Formula; Space group; System; Method; Remark; Result
akimotoite (magnesium metasilicate); -; Ga_Si center, substitution level 1/8; DFT (PBEsol); -; "total spin moment ms of the cell 1 μB; largest on-site spin moment 0.089 μB"
orthorhombic calcium zirconate(001) surface; Pnma, orthorhombic; 8.3 Å thick film; vdW-DF2; -; ionization potential 6.03 eV
NiNbSi(001) surface; Pnma, orthorhombic; 7.0 Å thick film; vdW-DF-cx; -; E_vac − EF 3.99 eV
Na6OTe2; P-3m1; (10-10) surface, 11.8 Å film; DFT (PBEsol); -; γ_surf 0.39 J/m²
Li2TiF6; P42/mnm; O substituting for F (site 1 of 2), 8.33% O; hybrid DFT (HSE06); -; "lattice constant a 4.681 Å; lattice parameter c 8.948 Å; mean distance between the dopant and its 3 nearest neighbours 2.008 Å; lattice volume change on a per-atom basis 1.310 %"
Sn2Mg2Li4SeS7; P1, triclinic; -; DFT (PBEsol); -; E_form -1.05 eV per atom
In4RbI5; -; slab cut parallel to the (100) plane, roughly 11 Å in thickness, a {310} face of the cubic parent, outermost indium substituted with lithium; hybrid DFT (HSE06); -; ionization potential 4.99 eV
CrV(110) surface; Imma, orthorhombic; 5.8 Å thick film; DFT (PBEsol); -; DOS within ~0.2 eV of EF 1.254 states/eV per atom
NiPdP; -; slab cut parallel to the (100) plane, thickness ≈ 14 Å, indices referred to the ordered cell, Pt substituted for the outermost Ni; hybrid DFT (HSE06); -; calculated electronic band gap 0.00 eV
Heusler Ni2LiGe; -; Zn_Ni center, substitution level 1/16; hybrid DFT (HSE06); doubtful: it includes the strain energy of another functional's geometry; substitution energy 0.57 eV
PtTa4; I4/m, tetragonal; -; DFT (r2SCAN); -; DOS within ~0.2 eV of EF 0.693 states/eV per atom
InAlRu2LaB; P4mm, tetragonal; -; DFT (PBEsol); -; V/N 17.3 Å³/atom
rock-salt titanium nitride; -; Si_Ti center, substitution level 1/27; SevenNet-l3i5 (machine-learned potential); -; substitution energy 3.48 eV
AlIn3ScN5(100) surface; Imm2, orthorhombic; 6.9 Å thick film; vdW-DF3-opt1; doubtful: it includes the strain energy of another functional's geometry; γ_surf 1.58 J/m²
Bi2NiZr4(101) surface; I4/mcm, tetragonal; 11.5 Å thick film; hybrid DFT (HSE06); -; calculated electronic band gap 0.00 eV
CsCl-type IrSc(110) surface; -; 11.3 Å thick film; rVV10; -; E_vac − EF 4.44 eV